DFT results

crystal	symmetry	case	theory	remark	electron affinity [eV]	observed
(101)-oriented NaHF2 surface	Pnnm	F-terminated, with NaH beneath, from the bulk band edges	HSE06	-	0.5	-
(111)-oriented Li4GeO4 surface	Cmcm	O-terminated, with Li and 2 Li beneath, from the bulk band edges	r2SCAN	-	1.2	-
(010)-oriented CuAlSeS surface	Cc	AlSeS-terminated, with Cu beneath, from the bulk band edges	r2SCAN	-	3.5	-
rutile TiO2	P42/mnm	(110) surface, ending in O over Ti2O2, from the bulk band edges	HSE06	-	4.9	TiO2 (rutile, P42/mnm): electron affinity 3.9 eV (approximate)
(210)-oriented Ba2MnUO6 surface	Fm-3m	terminated by O (out of Ba2O2), with MnUO3 (out of MnUO4) and Ba2O2 beneath, from the bulk band edges	r2SCAN+U	-	2.9	-
(11-1)-oriented Cr(SO4)F surface	C2/c	O-terminated, with S, O and 2 O beneath, from the bulk band edges	HSE06	-	6.3	-
SrBi2Ta2O9	I4/mmm	(001) surface, ending in SrO over 2 O, from the bulk band edges	HSE06	-	1.2	SrBi2Ta2O9 (Cmc21): electron affinity 3.4 eV (film, XPS)
MgVO3	Cmcm	(010) surface, ending in O over MgV, from the bulk band edges	r2SCAN	-	3.7	-
(10-11)-oriented SrZrN2 surface	R-3m	terminated by half a layer of Sr, with N beneath, from the bulk band edges	r2SCAN	-	1.6	-
CsNdO2	P63/mmc	(11-20) surface, ending in CsNdO2 over CsNdO2, from the bulk band edges	HSE06	4f levels left out	-0.6	-
(001)-oriented NiScON surface	P4/mmm	ScN-terminated, with NiO beneath, from the bulk band edges	r2SCAN	-	2.9	-
BaInAlF6	P3m1	(11-20) surface, ending in 2 F over BaInAlF2, from the bulk band edges	HSE06	-	1.1	-